Computed values

When an Al atom (bonded to 1 F at 1.74 Å, 4 O at 1.91 to 2.19 Å and 1 As at 2.66 Å; bonded to the added F; 1.2 Å into the amorphous Al2O3 from the interface) at an As dangling bond (backed by one Al, one Ga and one In) with added F (charge -1; spin moment 1 μB; 0.3 Å into the In0.5Ga0.5As from the interface) in a stack of Al2O3 film on the As-terminated In0.5Ga0.5As(001) substrate is calculated with PBEsol ΔSCF on HSE06 geometries (remark: atoms' shifts narrowly missed their lab check; one small model of the interface; the alloy is an ordered stand-in; the passivant doesn't stay bonded at the defect; the defect has rebonded away from its first site; the frozen core made Al's shifts 12% off in test molecules), the Al 2p chemical shift due to initial-state effects, relative to the same atom in the defect-free system is -0.76 eV and the final-state relaxation contribution to the Al 2p BE shift vs. the same atom with no defect is 0.11 eV.